LDA on r2SCAN+rVV10 geometries run on a free-standing (-101) film of 8 cation layers cut from monoclinic (P21/c) ZrO2, with 1 H2O taken up on each face per 35 Å² cell (remark: not checked against measurements) finished: E_form from bulk monoclinic P21/c and free molecular H2O at 0 K = 206.5 meV per cation